Computed values

revPBE+D3(BJ) gives CaBi<sub>2</sub> (Cmcm) a formation energy per atom of -0.65 eV/atom.
DFT (r2SCAN) gives neutral antisite Ti on the W sublattice (next to 4 Nb, 6 Si and 2 W) in TiW<sub>2</sub>NbSi<sub>4</sub> (Pmm2) (supercell of 32 atoms) an average outward movement of the atoms coordinating the defect site of 0.023 Å and a maximum change in position of a host atom of 0.060 Å.
PBE+D3(BJ) predicts that a (110) film of Cu (about 11 Å thick, with Ag for the outermost Cu) has a work function φ of 4.15 eV.
DFT (LDA) predicts that a Sn-for-Sb substitution in CaZn<sub>2</sub>Sb<sub>2</sub> (P-3m1) (1/12 substitution) has a N(E) within ~0.4 eV of E<sub>F</sub> of 0.112 states/eV per atom.
DFT-PBE predicts that the (11-20) surface of SiWN<sub>2</sub> (P3m1) (film thickness 7.2 Å) has a surface energy σ of 1.84 J/m².
PET-OMAD-S (machine-learned potential) predicts that PbSn<sub>4</sub>Se<sub>5</sub> (I4/mmm) has a formation energy per atom of -0.46 eV/atom.
SevenNet-0 (machine-learned potential) predicts that an atomically thin sheet of β-Nb<sub>3</sub>Br<sub>8</sub> (1-layer-thick film) (remark: doubtful: it includes the strain energy of another functional's geometry) has a formation energy per atom of -1.05 eV/atom.
DFT-PBE gives a neutral vacant Ge site in ordered Ge<sub>0.25</sub>Si<sub>0.75</sub> (R-3) (supercell of 32 atoms) an average outward movement of the atoms coordinating the defect site of -0.402 Å and a maximum change in position of a host atom of 1.197 Å.
PBE+rVV10L predicts that an atomically thin sheet of 3R-WS<sub>2</sub> (R3m) (2L) (remark: doubtful) has an electron affinity (EA) of 3.94 eV.
DFT (r2SCAN) gives the (100) surface of PdNiInSb (Pmn21) (7.3 Å film) a N(E) within ~0.2 eV of E<sub>F</sub> of 0.416 states/eV per atom.
rigid-ion Morse (force field) predicts that MgZnO2 (Cm) has a volume of 11.8 A^3/atom.
DFT (r2SCAN) predicts that I substituting for Te (site 4 of 5) in As3SbSeTe5 (P1) (1 in 15) (remark: doubtful: it includes the strain energy of another functional's geometry) has an energy of substitution of 0.08 eV.
DFT (LDA) gives a neutral Li-on-Ga antisite in Li2AuGa (F-43m) (32-atom cell, from the pure elements) (remark: doubtful: it includes the strain energy of another functional's geometry) a defect formation energy of 0.62 eV.
AM05 gives the (100) surface of AuIn<sub>4</sub> (C2/m) (film thickness 12.1 Å) a N(E) within ~0.2 eV of E<sub>F</sub> of 0.410 states/eV per atom.
DFT-PBEsol gives Pb<sub>2</sub>Bi<sub>2</sub>Te<sub>5</sub> (Cm) a minimum interatomic distance of 3.006 Å.
DFT (LDA) gives an I-for-Se substitution (site 1 of 3) in a sheet of Sb<sub>2</sub>Se<sub>3</sub> (8.33% I substitution) (remark: doubtful) a work function φ of 4.57 eV.